Computed values

cubic ordered Al0.25Ga0.75Bi (P-43m) by PET-MAD-S 1.6 (machine-learned potential) => frequency of the lowest Γ-point optical mode (negative values denote imaginary frequencies) 41.35 1/cm